crystal	case	functional	remark	BE(Ir 4f7/2) relative to the Fermi edge with single-line experimental calibration [eV]	Ir 4f7/2 chemical shift referenced to the substrate's own Ir 4f7/2 line [eV]	Ir 4f7/2 BE shift from the substrate line (initial-state part only) [eV]	final-state contribution to the Ir 4f7/2 core-level shift relative to the substrate peak [eV]
Ir(111)-(2×2)-O (θ = 1/4, fcc sites)	surface Ir atom (bonded to 9 Ir, and to Br of the adsorbate; 1.2 Å below the adsorbate-free surface's top heavy atom; one of 2 alike) beside reacted Br2 (split into 2 × Br (on Ir)), coverage 0.98 per nm²	r²SCAN ΔSCF on r²SCAN+rVV10 geometries	other products may be lower	60.52	-0.29	-0.35	0.06